Calculated properties

* hexagonal lanthanum sesquioxide, Al<sub>La</sub>-O<sub>i</sub> associate, charge -2, atom: Al with 4 O at 1.77 to 1.82 Å, part of the defect: DFT (r2SCAN) QTAIM atomic charge of Al in the ground state 2.45 e
* alpha-aluminum(III) oxide (R-3c), Hf<sub>Al</sub>-H<sub>i</sub> associate, charge -2, atom: Al with 3 O at 1.79 to 1.84 Å, 2.1 Å from the defect: DFT (r2SCAN) (remark: the vacancy's electrons may be shared out unevenly) QTAIM atomic charge of Al in the ground state 2.06 e, shift in the QTAIM atomic charge of Al from its value in the defect-free crystal -0.45 e
* W(110) (clean surface), Al atom (bonded to 3 C, and to 3 W of the surface) of intact adsorbed AlEt3, coverage 0.88 per nm²: r2SCAN on r2SCAN+rVV10 geometries (remark: at best metastable, as a reacted form is lower) atoms-in-molecules (AIM) charge on Al in the ground state 2.14 e, q<sub>Bader</sub>(Al) with the core hole (hole charge included) 1.36 e, change in adsorbate Bader electron population from the ground state to the core-hole state (overestimates electron transfer) 1.41
* sinoite (disilicon dinitride oxide), Al<sub>Si</sub>-O<sub>N</sub> associate, charge 0, atom: Al with 2 O at 1.69 to 1.88 Å and 2 N at 1.80 to 1.81 Å, part of the defect: DFT (r2SCAN) QTAIM atomic charge of Al in the ground state 2.45 e
* Al(111) (clean surface), surface Al atom (bonded to 5 Al, and to O and N of the adsorbate; 0.4 Å above the adsorbate-free surface's top heavy atom) beside intact adsorbed N2O, coverage 0.91 per nm²: r2SCAN on r2SCAN+rVV10 geometries (remark: at best metastable, as a reacted form is lower) atoms-in-molecules (AIM) charge on Al in the ground state 1.07 e, q<sub>Bader</sub>(Al) with the core hole (hole charge included) 0.03 e
* AlN(0001) surface with three F atoms per four surface Al atoms, surface Al atom (bonded to 3 N and F; 1.8 Å below the adsorbate-free surface's top heavy atom; one of 2 alike) beside intact adsorbed EtOH, coverage 1.00 per nm²: r2SCAN on r2SCAN+rVV10 geometries (remark: the slab has an unscreened polarization field; a bond of the surface opens) atoms-in-molecules (AIM) charge on Al in the ground state 2.42 e, q<sub>Bader</sub>(Al) with the core hole (hole charge included) 2.66 e
* amorphous Hf<sub>2</sub>Si<sub>2</sub>O<sub>5</sub>N<sub>2</sub> with one added Al atom, charge +1, mean over cells: DFT (r2SCAN) (remark: a learned potential made the glass; charge or spin leaves the guest in some cells) Bader charge of Al in the initial state of the migration 2.56 e, total spin moment at the initial state (IS) of the hop 0.0 Bohr magnetons, nearest-neighbor distance of Al in the initial state of migration 1.73 Å, strain energy of the glass in the initial state of migration 7.75 eV